Relaxed structures from a DFT study of Zn on Ga's site at the Sb core of the 30° Shockley partial in GaSb (F-43m)

They can include metastable forms and reference structures, such as a clean host or a free molecule. Learned potentials proposed many of the starting structures, and made any amorphous part.

The defect in the dipole's cell (Ga287Sb288Zn, charge -1), relaxed in r2SCAN:
576
Lattice="23.1983 -21.2788 1.0439 21.9976 21.2788 -0.9209 0 0 17.3492" pbc="T T T"
Sb 13.514 10.174 -0.385
Ga 31.074 11.069 -0.313
Sb 18.601 6.636 -0.194
Sb 26.128 6.624 -0.164
Ga 21.111 7.51 -0.162
Ga 28.622 7.505 -0.222
Sb 21.084 10.166 -0.176
Sb 28.591 10.157 -0.226
Ga 16.037 11.05 -0.247
Ga 23.59 11.046 -0.171
Sb 16.068 13.716 -0.219
Ga 26.091 14.589 -0.164
Sb 23.708 3.084 -0.077
Ga 18.672 3.981 -0.127
Ga 26.2 3.972 -0.105
Sb 23.591 13.702 -0.133
Ga 18.591 14.594 -0.144
Sb 26.119 17.243 -0.085
Sb 18.657 17.253 -0.055
Ga 21.18 18.154 -0.027
Ga 23.828 0.431 0.052
Ga 16.459 0.45 0.058
Sb 14.02 -0.488 0.154
Ga 14.04 -3.144 0.301
Ga 29.066 -3.095 0.264
Sb 31.692 -7.502 0.432
Sb 34.227 -3.876 0.433
Ga 11.61 -6.821 0.502
Ga 34.211 -6.563 0.535
Sb 11.629 -4.209 0.512
Sb 9.079 -7.579 0.642
Ga 6.607 -3.13 0.773
Ga 36.773 -3.036 0.929
Sb 6.646 -0.457 0.931
Ga 4.213 0.481 1.043
Sb 44.596 -0.458 1.18
Ga 42.121 0.446 1.245
Sb 4.563 3.122 1.296
Sb 36.934 -0.39 1.406
Ga 7.122 3.973 1.398
Sb 7.194 6.642 1.48
Ga 37.316 4.057 1.621
Sb 37.355 6.695 1.657
Ga 9.738 7.498 1.727
Sb 34.831 3.222 1.825
Ga 32.36 7.567 1.798
Sb 32.341 10.205 1.826
Ga 12.254 11.096 1.756
Sb 12.341 3.059 1.88
Ga 14.838 3.959 1.939
Sb 14.801 6.626 1.874
Sb 29.886 6.636 1.937
Sb 17.308 10.173 1.935
Sb 10.361 -0.655 2.009
Ga 29.947 3.981 2.005
Sb 22.371 6.624 2.016
Ga 17.314 7.511 1.957
Ga 24.872 7.504 2.006
Sb 24.841 10.158 1.994
Ga 27.339 11.039 1.951
Ga 19.822 11.051 1.99
Sb 19.839 13.71 2.028
Sb 27.332 13.69 1.985
Ga 22.349 14.596 2.047
Sb 32.519 -0.435 2.131
Sb 19.939 3.092 2.069
Sb 27.463 3.089 2.066
Ga 22.44 3.97 2.079
Sb 22.401 17.253 2.135
Ga 24.908 18.153 2.112
Sb 25.131 -0.455 2.211
Ga 20.093 0.443 2.243
Ga 27.622 0.435 2.168
Ga 22.765 -17.268 2.346
Sb 17.607 -0.447 2.291
Ga 12.736 0.465 2.251
Sb 20.261 -18.167 2.38
Sb 22.836 -14.612 2.427
Ga 25.349 -13.73 2.44
Ga 22.832 -6.642 2.44
Sb 22.771 -3.988 2.371
Ga 17.753 -3.099 2.395
Ga 25.273 -3.107 2.375
Ga 17.85 -13.708 2.493
Sb 17.855 -11.059 2.52
Sb 25.373 -11.07 2.472
Ga 20.354 -10.177 2.472
Ga 27.89 -10.191 2.52
Sb 20.33 -7.524 2.455
Sb 27.879 -7.53 2.493
Ga 15.315 -6.658 2.536
Sb 15.272 -4.006 2.483
Sb 30.353 -3.978 2.477
Ga 32.862 -3.052 2.53
Ga 30.394 -6.639 2.575
Ga 10.337 -3.243 2.614
Sb 32.941 -11.099 2.682
Ga 12.849 -10.217 2.661
Sb 12.835 -7.576 2.694
Sb 35.477 -7.501 2.739
Ga 34.809 0.708 2.66
Ga 7.825 -6.707 2.827
Sb 7.843 -4.066 2.888
Ga 38.009 -6.653 2.982
Ga 8.087 0.485 2.987
Sb 38.065 -3.991 3.07
Ga 40.613 -3.126 3.167
Sb 3.051 -0.458 3.219
Ga 0.579 0.455 3.285
Sb 40.889 -0.471 3.399
Ga 38.422 0.395 3.502
Sb 8.461 3.074 3.512
Sb 38.538 3.087 3.732
Ga 36.112 7.561 3.846
Zn 10.993 3.873 3.948
Sb 10.991 6.531 3.898
Ga 33.625 4.173 3.985
Sb 33.589 6.78 3.979
Ga 13.475 7.5 4.003
Sb 13.519 10.18 3.951
Ga 31.093 11.058 4.021
Sb 18.592 6.627 4.141
Ga 28.633 7.519 4.111
Sb 28.598 10.17 4.109
Ga 16.035 11.063 4.09
Sb 16.06 13.73 4.123
Sb 16.137 3.095 4.163
Sb 31.208 3.093 4.157
Ga 18.651 3.97 4.216
Ga 26.202 3.971 4.229
Sb 26.139 6.626 4.17
Ga 21.102 7.506 4.176
Sb 21.084 10.164 4.16
Ga 23.59 11.049 4.166
Sb 23.602 13.706 4.202
Ga 18.583 14.598 4.201
Ga 26.106 14.596 4.172
Sb 26.157 17.254 4.249
Ga 31.276 0.411 4.31
Sb 23.712 3.087 4.257
Sb 18.639 17.256 4.296
Ga 21.158 18.153 4.318
Sb 28.806 -0.454 4.392
Sb 21.392 -0.45 4.397
Ga 23.878 0.436 4.373
Ga 16.282 0.452 4.427
Sb 23.997 -18.161 4.508
Ga 26.522 -17.267 4.523
Ga 21.509 -3.102 4.529
Sb 13.782 -0.469 4.542
Ga 19.021 -17.272 4.569
Sb 19.085 -14.614 4.642
Sb 26.602 -14.608 4.611
Ga 21.586 -13.726 4.605
Sb 21.602 -11.068 4.637
Ga 24.11 -10.186 4.636
Sb 24.091 -7.529 4.618
Ga 26.602 -6.652 4.646
Ga 19.077 -6.643 4.626
Sb 19.018 -3.991 4.561
Sb 26.544 -3.996 4.567
Ga 14.01 -3.112 4.644
Ga 29.05 -3.099 4.609
Ga 29.132 -13.734 4.679
Sb 29.162 -11.066 4.702
Ga 16.606 -10.18 4.7
Sb 16.584 -7.532 4.689
Sb 14.12 -11.084 4.795
Ga 31.688 -10.179 4.825
Sb 31.698 -7.5 4.769
Ga 11.547 -6.643 4.847
Sb 34.246 -3.879 4.768
Ga 34.219 -6.565 4.868
Sb 11.523 -3.975 4.86
Sb 9.073 -7.573 4.978
Ga 6.668 -3.137 5.105
Ga 36.816 -3.079 5.245
Sb 6.918 -0.475 5.208
Ga 34.899 0.702 5.173
Ga 4.42 0.454 5.338
Sb 44.51 -0.458 5.553
Ga 42.032 0.448 5.633
Sb 4.591 3.111 5.633
Sb 37.182 -0.46 5.688
Ga 7.142 3.962 5.653
Sb 7.204 6.634 5.798
Ga 37.344 4.062 5.917
Sb 37.364 6.699 5.991
Ga 9.741 7.506 5.994
Sb 34.874 3.201 6.074
Ga 12.254 11.099 6.087
Sb 12.315 3.018 6.163
Sb 14.787 6.607 6.195
Ga 32.353 7.577 6.182
Sb 32.339 10.213 6.185
Ga 14.82 3.933 6.307
Ga 29.937 3.986 6.303
Sb 22.374 6.625 6.349
Sb 29.879 6.641 6.275
Ga 17.303 7.499 6.291
Ga 24.874 7.503 6.338
Sb 17.304 10.164 6.267
Sb 24.84 10.156 6.33
Ga 19.82 11.043 6.325
Ga 27.338 11.034 6.29
Sb 27.326 13.684 6.329
Sb 32.747 -0.377 6.411
Sb 19.945 3.092 6.401
Sb 27.455 3.089 6.406
Ga 22.444 3.97 6.414
Sb 19.843 13.703 6.361
Ga 22.353 14.594 6.379
Ga 24.918 18.158 6.436
Ga 20.119 0.443 6.538
Sb 22.411 17.252 6.461
Sb 17.64 -0.453 6.557
Sb 25.096 -0.458 6.577
Ga 27.573 0.435 6.551
Sb 20.246 -18.165 6.724
Ga 22.755 -17.267 6.69
Sb 22.767 -3.99 6.713
Ga 17.755 -3.104 6.719
Ga 25.268 -3.109 6.715
Sb 22.83 -14.61 6.768
Ga 17.857 -13.705 6.825
Ga 25.344 -13.722 6.778
Sb 25.374 -11.063 6.809
Ga 20.355 -10.176 6.812
Sb 20.328 -7.523 6.799
Sb 27.889 -7.519 6.829
Ga 22.83 -6.644 6.781
Sb 15.275 -4.01 6.799
Sb 30.376 -3.956 6.808
Ga 12.59 0.451 6.78
Sb 17.856 -11.056 6.86
Ga 27.893 -10.182 6.858
Ga 15.321 -6.662 6.86
Ga 30.408 -6.622 6.908
Ga 32.891 -3.013 6.852
Sb 32.941 -11.093 7.026
Ga 12.85 -10.22 6.962
Sb 12.838 -7.581 6.957
Sb 35.472 -7.499 7.082
Ga 10.309 -3.247 7.14
Ga 7.82 -6.721 7.171
Ga 38.001 -6.648 7.333
Sb 7.821 -4.082 7.26
Sb 38.044 -3.984 7.439
Ga 40.588 -3.114 7.518
Sb 3.105 -0.451 7.479
Ga 7.946 0.486 7.495
Ga 0.631 0.456 7.563
Sb 10.302 -0.657 7.752
Sb 40.766 -0.451 7.796
Ga 38.28 0.485 7.942
Sb 8.403 3.099 7.867
Sb 38.51 3.144 8.084
Sb 10.982 6.573 8.223
Ga 36.109 7.567 8.18
Ga 11.006 3.88 8.257
Ga 33.64 4.01 8.296
Sb 33.625 6.667 8.304
Ga 13.505 7.492 8.335
Sb 13.514 10.175 8.284
Sb 28.591 10.157 8.448
Ga 16.038 11.05 8.424
Ga 31.074 11.068 8.362
Sb 16.175 3.087 8.498
Sb 31.175 3.122 8.483
Sb 18.601 6.636 8.474
Sb 26.128 6.624 8.51
Ga 21.11 7.51 8.511
Ga 28.622 7.505 8.452
Sb 21.084 10.166 8.498
Ga 23.59 11.047 8.504
Sb 16.068 13.716 8.455
Sb 23.592 13.703 8.542
Ga 18.591 14.594 8.53
Ga 26.093 14.59 8.51
Ga 31.404 0.479 8.554
Sb 23.708 3.084 8.596
Ga 18.672 3.981 8.552
Ga 26.2 3.971 8.569
Sb 26.122 17.245 8.59
Sb 18.657 17.253 8.619
Ga 21.18 18.153 8.648
Sb 21.339 -0.451 8.747
Sb 28.912 -0.445 8.689
Ga 23.827 0.431 8.726
Ga 16.464 0.451 8.737
Sb 24.007 -18.161 8.839
Ga 26.529 -17.267 8.848
Sb 14.024 -0.488 8.832
Ga 19.018 -17.268 8.915
Sb 26.605 -14.61 8.939
Ga 21.583 -13.725 8.946
Sb 19.003 -3.988 8.9
Sb 26.555 -3.987 8.902
Ga 21.497 -3.103 8.867
Ga 29.066 -3.095 8.939
Sb 19.08 -14.611 8.983
Ga 29.138 -13.744 9
Sb 21.606 -11.067 8.975
Sb 29.162 -11.073 9.037
Ga 16.595 -10.184 9.037
Ga 24.113 -10.184 8.975
Sb 16.567 -7.533 9.029
Sb 24.099 -7.526 8.954
Ga 19.063 -6.642 8.965
Ga 26.61 -6.645 8.981
Ga 14.041 -3.145 8.982
Sb 14.096 -11.063 9.132
Sb 31.691 -7.499 9.111
Sb 34.227 -3.876 9.109
Ga 31.683 -10.178 9.163
Ga 11.611 -6.823 9.176
Ga 34.21 -6.563 9.21
Sb 11.629 -4.211 9.183
Sb 9.079 -7.58 9.316
Ga 6.611 -3.126 9.446
Ga 36.773 -3.036 9.604
Sb 6.654 -0.449 9.604
Ga 4.217 0.481 9.719
Sb 44.595 -0.459 9.856
Ga 42.12 0.446 9.921
Sb 4.572 3.122 9.976
Ga 7.134 3.983 10.035
Sb 36.933 -0.39 10.08
Sb 7.184 6.647 10.15
Ga 37.315 4.057 10.295
Sb 37.354 6.695 10.331
Ga 9.725 7.491 10.36
Ga 12.256 11.092 10.426
Sb 12.362 3.044 10.511
Sb 34.83 3.222 10.499
Sb 14.808 6.632 10.535
Ga 32.36 7.566 10.472
Sb 32.342 10.204 10.501
Ga 14.869 3.97 10.625
Sb 29.886 6.636 10.611
Ga 17.325 7.513 10.63
Sb 17.309 10.173 10.608
Ga 27.34 11.039 10.625
Sb 10.37 -0.671 10.677
Sb 19.946 3.091 10.744
Sb 27.463 3.089 10.74
Ga 29.947 3.981 10.679
Sb 22.372 6.625 10.689
Ga 24.873 7.505 10.68
Sb 24.841 10.158 10.669
Ga 19.824 11.051 10.664
Sb 19.839 13.71 10.703
Sb 27.332 13.69 10.659
Ga 22.349 14.596 10.721
Sb 32.519 -0.435 10.806
Ga 27.622 0.435 10.842
Ga 22.445 3.971 10.754
Sb 22.402 17.253 10.81
Ga 24.909 18.153 10.787
Sb 25.132 -0.455 10.885
Ga 12.741 0.439 10.941
Ga 20.099 0.442 10.919
Ga 22.765 -17.268 11.023
Sb 22.772 -3.988 11.044
Ga 25.274 -3.107 11.049
Sb 17.613 -0.45 10.966
Sb 20.261 -18.167 11.057
Sb 22.836 -14.612 11.103
Ga 25.349 -13.729 11.113
Sb 25.372 -11.07 11.146
Ga 20.354 -10.177 11.146
Sb 20.331 -7.525 11.129
Ga 22.833 -6.642 11.113
Ga 17.756 -3.103 11.071
Ga 17.85 -13.709 11.167
Sb 17.855 -11.059 11.193
Ga 27.889 -10.192 11.193
Sb 27.879 -7.531 11.168
Ga 15.317 -6.662 11.211
Sb 15.276 -4.01 11.159
Sb 30.352 -3.978 11.153
Ga 32.862 -3.053 11.205
Ga 12.85 -10.218 11.335
Ga 30.393 -6.638 11.252
Ga 10.339 -3.259 11.29
Ga 34.809 0.708 11.334
Sb 32.942 -11.103 11.359
Sb 12.836 -7.577 11.368
Sb 35.476 -7.504 11.414
Ga 7.826 -6.71 11.502
Sb 7.843 -4.068 11.562
Ga 38.008 -6.656 11.656
Sb 38.064 -3.993 11.745
Ga 8.112 0.455 11.667
Ga 40.612 -3.128 11.841
Sb 3.051 -0.458 11.893
Ga 0.578 0.455 11.96
Sb 40.887 -0.472 12.074
Ga 38.421 0.394 12.177
Sb 8.436 3.07 12.201
Sb 38.536 3.086 12.407
Ga 36.111 7.561 12.52
Ga 11.007 3.877 12.604
Sb 10.994 6.57 12.571
Sb 13.515 10.175 12.626
Ga 33.625 4.173 12.66
Sb 33.589 6.78 12.654
Ga 13.515 7.493 12.681
Ga 31.093 11.057 12.695
Sb 16.153 3.09 12.839
Sb 31.208 3.093 12.832
Sb 18.596 6.629 12.817
Sb 26.14 6.626 12.845
Ga 28.633 7.519 12.786
Sb 21.085 10.164 12.835
Sb 28.598 10.169 12.784
Ga 23.591 11.049 12.841
Ga 16.037 11.057 12.765
Sb 16.058 13.725 12.798
Ga 26.107 14.596 12.846
Sb 23.716 3.087 12.931
Ga 18.666 3.972 12.891
Ga 26.205 3.971 12.904
Ga 21.107 7.507 12.851
Sb 23.603 13.707 12.877
Ga 18.582 14.595 12.875
Sb 26.158 17.255 12.923
Ga 23.881 0.436 13.048
Ga 31.276 0.411 12.985
Sb 18.638 17.254 12.971
Ga 21.157 18.151 12.992
Sb 21.397 -0.452 13.072
Sb 28.805 -0.453 13.067
Ga 16.294 0.445 13.104
Sb 24.001 -18.161 13.183
Ga 19.019 -17.272 13.244
Ga 26.527 -17.265 13.198
Sb 19.021 -3.993 13.236
Sb 26.544 -3.997 13.242
Ga 21.512 -3.104 13.204
Sb 13.793 -0.477 13.224
Sb 19.084 -14.614 13.317
Sb 26.6 -14.607 13.287
Ga 21.585 -13.725 13.28
Sb 21.601 -11.068 13.312
Ga 24.108 -10.185 13.311
Sb 24.09 -7.529 13.293
Ga 26.601 -6.652 13.321
Ga 19.079 -6.645 13.3
Ga 14.012 -3.124 13.321
Ga 29.049 -3.098 13.284
Ga 29.128 -13.732 13.355
Sb 29.16 -11.065 13.377
Ga 16.607 -10.183 13.374
Sb 16.586 -7.536 13.364
Sb 31.698 -7.505 13.444
Sb 34.246 -3.881 13.442
Sb 14.12 -11.085 13.47
Ga 31.687 -10.185 13.502
Ga 11.548 -6.648 13.523
Ga 34.219 -6.568 13.544
Sb 11.524 -3.978 13.538
Sb 9.073 -7.574 13.653
Ga 6.67 -3.139 13.779
Ga 34.898 0.702 13.848
Ga 36.815 -3.081 13.919
Sb 6.919 -0.474 13.887
Ga 4.418 0.454 14.011
Sb 44.508 -0.459 14.226
Ga 42.031 0.448 14.307
Sb 4.599 3.111 14.306
Sb 37.181 -0.462 14.363
Ga 7.149 3.974 14.376
Sb 7.196 6.641 14.481
Ga 37.343 4.062 14.592
Sb 34.873 3.2 14.749
Sb 37.364 6.699 14.666
Ga 9.732 7.489 14.711
Ga 12.256 11.094 14.768
Sb 12.319 3.027 14.869
Sb 14.795 6.615 14.885
Ga 32.353 7.577 14.857
Sb 17.305 10.165 14.944
Sb 32.339 10.213 14.861
Ga 14.847 3.946 14.973
Ga 29.937 3.986 14.979
Sb 22.375 6.625 15.025
Sb 29.879 6.641 14.95
Ga 17.315 7.502 14.97
Ga 24.876 7.503 15.013
Sb 24.84 10.156 15.005
Ga 19.822 11.044 15
Ga 27.338 11.034 14.965
Sb 19.843 13.703 15.035
Sb 27.326 13.684 15.004
Sb 32.746 -0.377 15.086
Sb 19.952 3.091 15.077
Sb 27.456 3.09 15.082
Ga 22.45 3.971 15.088
Ga 22.353 14.594 15.053
Sb 22.41 17.251 15.135
Ga 24.917 18.158 15.11
Sb 17.646 -0.456 15.235
Ga 20.124 0.442 15.213
Ga 27.574 0.436 15.226
Sb 25.097 -0.458 15.253
Sb 20.245 -18.165 15.397
Ga 22.754 -17.266 15.362
Sb 22.83 -14.609 15.442
Sb 22.768 -3.99 15.389
Ga 17.758 -3.107 15.393
Ga 25.269 -3.109 15.39
Ga 12.572 0.424 15.445
Ga 17.857 -13.705 15.5
Ga 25.343 -13.72 15.455
Sb 17.856 -11.057 15.535
Sb 25.372 -11.061 15.483
Ga 20.355 -10.176 15.487
Ga 27.892 -10.182 15.535
Sb 20.328 -7.524 15.474
Sb 27.889 -7.519 15.504
Ga 15.323 -6.666 15.534
Ga 22.83 -6.644 15.456
Sb 15.279 -4.016 15.475
Sb 30.376 -3.956 15.482
Ga 32.891 -3.014 15.526
Ga 12.85 -10.221 15.637
Sb 12.839 -7.581 15.634
Ga 30.408 -6.623 15.583
Sb 32.944 -11.105 15.699
Sb 35.471 -7.503 15.756
Ga 7.82 -6.722 15.846
Ga 10.309 -3.252 15.818
Sb 7.819 -4.084 15.935
Ga 38 -6.651 16.008
Sb 38.044 -3.986 16.113
Ga 40.587 -3.116 16.193
Sb 3.103 -0.452 16.152
Ga 0.629 0.456 16.235
Ga 7.939 0.488 16.177
Sb 10.29 -0.662 16.433
Sb 40.765 -0.452 16.47
Ga 38.279 0.484 16.616
Sb 8.403 3.095 16.572
Sb 38.51 3.143 16.758
Sb 10.98 6.568 16.927
Ga 36.109 7.567 16.855
Ga 11.008 3.871 16.985
Ga 33.64 4.01 16.971
Sb 33.625 6.667 16.979
Ga 13.502 7.491 17.028
Ga 31.404 0.478 17.229
Sb 16.175 3.088 17.175
Sb 31.175 3.122 17.158
Sb 21.339 -0.451 17.424
Sb 28.912 -0.446 17.364
Sb 24.007 -18.161 17.509
Ga 26.528 -17.265 17.523
Ga 21.497 -3.102 17.543
Ga 19.017 -17.268 17.589
Sb 26.606 -14.608 17.614
Ga 21.583 -13.725 17.621
Sb 24.099 -7.526 17.63
Ga 19.063 -6.642 17.64
Sb 19.003 -3.988 17.577
Sb 26.555 -3.987 17.577
Sb 19.08 -14.61 17.658
Ga 29.138 -13.742 17.694
Sb 21.605 -11.067 17.65
Sb 29.162 -11.072 17.712
Ga 16.595 -10.185 17.713
Ga 24.113 -10.183 17.651
Sb 16.568 -7.533 17.705
Ga 26.61 -6.645 17.656
Sb 14.096 -11.063 17.807
Ga 31.685 -10.181 17.838
